{"compound": "Ba2SrPbSe4", "space_group": "P2/m", "system": "neutral Se vacancy (next to 3 Ba, 2 Pb and 1 Sr), 32-atom cell, from the pure elements", "method": "r2SCAN+rVV10", "remark": "doubtful: it includes the strain energy of another functional's geometry", "defect formation energy [eV]": 4.12}